Calculated properties

crystal  case  method  remark  result
silylated SiO2 (α-cristobalite, (101) face) with 2.4 –OSi(CH₃)₃ and 2.4 residual OH per nm²  surface C atom (bonded to 3 H, and to S of the adsorbate; 1.0 Å below the adsorbate-free surface's top heavy atom) beside reacted SF4 (split into CH3F3S (with CH3 from the slab, with no bond to the surface) and F (on Si)), coverage 0.61 × 10¹⁴ cm⁻²  HSE06 ΔSCF on r2SCAN+rVV10 geometries  its lab check passed, but had no case like this; one of several forms of this termination; other products may be lower  core-level C 1s binding energy (from the vacuum level of the adsorbate-free surface, calibrated to one measured line) 290.53 eV
bare TiN(100) surface  C atom (in C2H6N; bonded to 3 H and N; one of 2 alike) of the adsorbed product of the step SiH(NMe2)3 → SiH(NMe2)2* + NMe2*, coverage 0.86 × 10¹⁴ cm⁻²  r2SCAN ΔSCF on r2SCAN+rVV10 geometries  its lab check passed, but had no case like this; the program warned about the relaxation's electronic state; the product may have lower forms; the hole is probably overscreened in this small cell  core-level C 1s binding energy (from the Fermi level, calibrated to one measured line) 286.05 eV
am-HfO2 with a surface OH concentration of 6.7 per nm²  C atom (in a molecule with no bond to the surface; bonded to H and 2 C; one of 2 alike) of intact adsorbed pyrrole, coverage 0.84 × 10¹⁴ cm⁻²  PBEsol ΔSCF on r2SCAN+rVV10 geometries  its lab check passed, but had no case like this; one small patch, and a learned potential made the glass  core-level C 1s binding energy (from the vacuum level of the adsorbate-free surface, calibrated to one measured line) 289.08 eV
β-Si3N4(0001) (6.0 OH/nm², 6.0 NH/nm²)  C atom (bonded to 2 H, C and Al; C-C 1.53 Å, C-Al 2.00 Å) of intact adsorbed AlEt3, coverage 0.67 × 10¹⁴ cm⁻²  PBEsol ΔSCF on r2SCAN+rVV10 geometries  its lab check passed, but had no case like this; the surface is metastable, as it has a lower form  core-level C 1s binding energy (from the vacuum level of the adsorbate-free surface, calibrated to one measured line) 288.74 eV
uncovered (0001) face of cobalt  C atom (bonded to 2 H, O and C) of intact adsorbed BuOH, coverage 1.19 × 10¹⁴ cm⁻²  RPBE ΔSCF on r2SCAN+rVV10 geometries  its lab check passed, but had no case like this  core-level C 1s binding energy (from the Fermi level, calibrated to one measured line) 286.43 eV
hydroxylated β-Ga2O3(010), with 5.8 terminal OH and 5.8 bridging OH per nm²  C atom (in C3H9Si; bonded to 3 H and Si; one of 3 alike) of reacted SiMe3Cl (split into C3H9Si (on O) and Cl (on Ga)), coverage 0.73 per nm²  HSE06 ΔSCF on r2SCAN+rVV10 geometries  its lab check passed, but had no case like this; other products may be lower  core-level C 1s binding energy (from the vacuum level of the adsorbate-free surface, calibrated to one measured line) 289.44 eV
bare wurtzite ZnO(10-10)  C atom (bonded to 3 H and O) of intact adsorbed MeOH, coverage 0.75 per nm²  HSE06 ΔSCF on r2SCAN+rVV10 geometries  -  core-level C 1s binding energy (from the vacuum level of the adsorbate-free surface, calibrated to one measured line) 291.89 eV
bare Rh(111)  C atom (in C4H10NSi; bonded to 2 H, N and C; one of 2 alike) of reacted SiH3(NEt2) (split into C4H10NSi (on Rh) and 3 × H (on Rh)), coverage 1.01 per nm²  r2SCAN ΔSCF on r2SCAN+rVV10 geometries  its lab check passed, but had no case like this; other products may be lower; the hole is probably overscreened in this small cell  core-level C 1s binding energy (from the Fermi level, calibrated to one measured line) 285.64 eV
Si(111), with one Cl on each top Si atom  C atom (in C4H10AlO; bonded to H, O and 2 C) of reacted AlMe2(OiPr) (split into C4H10AlClO (with Cl from the slab, with no bond to the surface) and CH3 (on Si)), coverage 0.87 per nm²  HSE06 ΔSCF on r2SCAN+rVV10 geometries  its lab check passed, but had no case like this; other products may be lower  core-level C 1s binding energy (from the vacuum level of the adsorbate-free surface, calibrated to one measured line) 291.23 eV
AlN(10-10) fully covered with Al-NH2 and N-H groups (one NH2 per top Al, one H per top N)  C atom (in C4H13N2Si; bonded to 3 H and N; one of 4 alike) of the adsorbed product of the step N-H* + SiH(NMe2)3 → N-SiH(NMe2)2* + HNMe2, coverage 1.08 × 10¹⁴ cm⁻²  r2SCAN ΔSCF on r2SCAN+rVV10 geometries  its lab check passed, but had no case like this; the product may have lower forms  core-level C 1s binding energy (from the vacuum level of the adsorbate-free surface, calibrated to one measured line) 290.15 eV
bare bixbyite In2O3(111)  C atom (bonded to 3 H and Si; C-Si 1.88 Å) of intact adsorbed SiMe2(NMe2)2, coverage 0.56 per nm²  r2SCAN ΔSCF on r2SCAN+rVV10 geometries  its lab check passed, but had no case like this  core-level C 1s binding energy (from the vacuum level of the adsorbate-free surface, calibrated to one measured line) 290.18 eV
bare (-111) surface of monoclinic ZrO2  C atom (bonded to 2 H, O and C; one of 4 alike) of intact adsorbed Si(OEt)4, coverage 0.75 × 10¹⁴ cm⁻²  r2SCAN ΔSCF on r2SCAN+rVV10 geometries  its lab check passed, but had no case like this  core-level C 1s binding energy (from the vacuum level of the adsorbate-free surface, calibrated to one measured line) 291.67 eV